Formula	Space group	System	Functional	Remark	Result
monoclinic Nb2Ta4AsPC4	Cm, No. 8	-	DFT (LDA)	-	density of states within about 0.4 eV of the Fermi energy 0.515 states/eV per atom
trigonal ZrHf2Se3Te3	P3m1, No. 156	neutral missing Te atom (site 3 of 3), periodic cell with 36 atoms	PBE+D3(BJ)	-	density of states within about 0.4 eV of the Fermi energy 0.327 states/eV per atom
hexagonal Nb2TaN3	P-6m2, No. 187	-	DFT (LDA)	doubtful: the average over energy may be far from the value at the Fermi level itself, and can even change the other way	density of states within about 0.4 eV of the Fermi energy 0.112 states/eV per atom
trigonal ordered Ta0.5Nb0.5C	P-3m1, No. 164	-	LAK	-	density of states within about 0.4 eV of the Fermi energy 0.370 states/eV per atom
ZrPtSi2	Pmn21	neutral Pt-on-Zr antisite, 32-atom cell	DFT (PBEsol)	-	density of states within about 0.4 eV of the Fermi energy 0.360 states/eV per atom
Ti2CN	R-3m	S substituting for N, 1 in 7	DFT (PBEsol)	-	density of states within about 0.4 eV of the Fermi energy 0.332 states/eV per atom
rock-salt tin arsenide	-	Sb-for-As substitution, Sb doping level: 3.7%	DFT (PBEsol)	doubtful	density of states within about 0.4 eV of the Fermi energy 0.436 states/eV per atom
trigonal ordered Sn0.25Si0.25Ge0.5	P3m1, No. 156	-	LAK	-	density of states within about 0.4 eV of the Fermi energy 0.049 states/eV per atom
tetragonal GeSi2C2Sn	I-4m2, No. 119	Bi-for-Ge substitution, site fraction 1/5	DFT (PBEsol)	-	density of states within about 0.4 eV of the Fermi energy 0.174 states/eV per atom
L12-ordered Au3Ag	-	Li-for-Ag substitution, site fraction 1/8	DFT (PBEsol)	-	density of states within about 0.4 eV of the Fermi energy 0.289 states/eV per atom
trigonal Nb3TiHf2N6	P3m1, No. 156	O-for-N substitution (site 6 of 6), O doping level: 16.7%	DFT (r2SCAN)	-	density of states within about 0.4 eV of the Fermi energy 0.333 states/eV per atom
HfTaNbC3	P3m1	neutral H interstitial, 24-atom cell	DFT (PBEsol)	-	density of states within about 0.4 eV of the Fermi energy 0.279 states/eV per atom
tetragonal Si2GeC	P-4m2, No. 115	-	DFT (r2SCAN)	-	density of states within about 0.4 eV of the Fermi energy 0.134 states/eV per atom
orthorhombic Ni5CoFe2	Pmmm, No. 47	neutral Fe on the Co site, periodic cell with 32 atoms	DFT (PBE)	-	density of states within about 0.4 eV of the Fermi energy 0.789 states/eV per atom; near-EF spin polarization -54.59 %; net spin magnetization integrated over the cell 43.05 μB; maximum local spin moment 2.845 μB
hexagonal TaCsTe3	P63/mmc, No. 194	Tl-for-Cs substitution, site fraction 1/6	DFT (PBE)	doubtful: the cells may differ in a second way, such as a distortion that only some of them made, so their differences needn't come from the stated change	density of states within about 0.4 eV of the Fermi energy 0.394 states/eV per atom
monoclinic Nb2Ta2As4Sb3P	Cm, No. 8	-	DFT (PBEsol)	doubtful: the average over energy may be far from the value at the Fermi level itself, and can even change the other way	density of states within about 0.4 eV of the Fermi energy 0.190 states/eV per atom
trigonal CdInSrSb2	P3m1, No. 156	-	PBEsol+D3(BJ)	-	density of states within about 0.4 eV of the Fermi energy 0.283 states/eV per atom
tetragonal Al4Sr	I4/mmm, No. 139	-	DFT (PBEsol)	-	density of states within about 0.4 eV of the Fermi energy 0.294 states/eV per atom
cubic PtIrMo6	Pm-3, No. 200	Cu-for-Pt substitution, site fraction 1/4	DFT (r2SCAN)	-	density of states within about 0.4 eV of the Fermi energy 0.969 states/eV per atom
tetragonal ScGaInSb3	I4mm, No. 107	Zr-for-In substitution, site fraction 1/5	DFT (r2SCAN)	-	density of states within about 0.4 eV of the Fermi energy 0.346 states/eV per atom
TaNbC	Cm	P substituting for C (site 2 of 2), 11.1% P	DFT (r2SCAN)	-	density of states within about 0.4 eV of the Fermi energy 0.377 states/eV per atom
cubic Rh4CuZnO8	F-43m, No. 216	-	DFT (PBE)	-	density of states within about 0.4 eV of the Fermi energy 0.384 states/eV per atom
hexagonal PtBaSb	P-6m2, No. 187	-	WC	doubtful	density of states within about 0.4 eV of the Fermi energy 0.570 states/eV per atom
hexagonal NbSiC2	P63mc, No. 186	neutral missing C atom (next to 1 Nb and 3 Si), periodic cell with 32 atoms	DFT (PBEsol)	-	density of states within about 0.4 eV of the Fermi energy 0.440 states/eV per atom